First-principles data

gaseous MoCl3(NMe2) (name: trichloro(dimethylamido)molybdenum) was studied in binary-encounter-Bethe (BEB) theory on Hartree-Fock orbitals with an ωB97M-V threshold (remark: not checked against measurements; Hartree-Fock's electronic state may differ from DFT's), where its total cross section for ionization by electron impact at 8 eV equals 0.00376 Å², its total cross section for ionization by electron impact at 10 eV equals 0.192 Å², its total cross section for ionization by electron impact at 12 eV equals 0.475 Å², its total cross section for ionization by electron impact at 15 eV equals 2.29 Å², its total cross section for ionization by electron impact at 20 eV equals 6.89 Å² and its total cross section for ionization by electron impact at 30 eV equals 13.5 Å².

Within DD-r²SCAN, P on N's site in β-Si3N4 (space group P63/m) (on the N site with 3 Si neighbours at a mean 1.73 Å, net spin 0 μB at charge +2 and 1 μB at charge +1) (remark: one charge is never the lowest (negative U)) is found to have a (+/2+) thermodynamic transition level above the valence band edge of 2.06 eV and a (+/2+) thermodynamic transition level below the conduction band edge of 4.89 eV.

The etch step (*NH)2(*O)SiF + H2O(g) → (*NH)(*O)SiF(OH) + *NH2 (H2O breaking the Si-N back bond) on amorphous Si2N2O surface bearing 1.7 NH2 groups, 3.4 OH groups and 3.4 NH groups per square nanometer (at the Si that starts bonded to F at 1.59, O at 1.64, N at 1.69 and N at 1.71 Å, whose 1.71 Å bond breaks, 1.18 nm² cell) was studied in rev-vdW-DF2//r²SCAN+rVV10 (remark: r2SCAN+rVV10 missed its lab check on barriers; its edge-sharing tetrahedra may be unusually reactive; one patch of a glass that a learned potential made; one site of one small amorphous model; the surface is metastable, as it has a lower form), where its activation energy from the adsorbed state equals 1.28 eV, its E(TS) − E(separated reactants) equals 0.79 eV and its reverse barrier height equals 1.69 eV.

A Ga atom (with a share of the trapped electrons; neighbours O at 1.89, 1.92 and 1.92 Å; nearest metal Zn at 2.53 Å; 1.62 Å from the defect) at an O vacancy (charge 0; the missing O was bonded to 1 In, 1 Ga and 1 Zn; nearest metals Ga at 1.6 Å, Zn at 1.7 Å, In at 2.3 Å, In at 3.0 Å and Zn at 3.1 Å) in amorphous In-Ga-Zn oxide (In:Ga:Zn = 4:2:3) was studied in r2SCAN meta-GGA (remark: not checked against measurements; a learned potential made the glass; with the core hole its sign may differ), where its initial-state contribution to the Ga 1s binding energy shift from the average over Ga atoms in the defect-free film equals 0.04 eV and its defect-induced initial-state shift in the Ga 1s binding energy of the same atom equals 0.16 eV.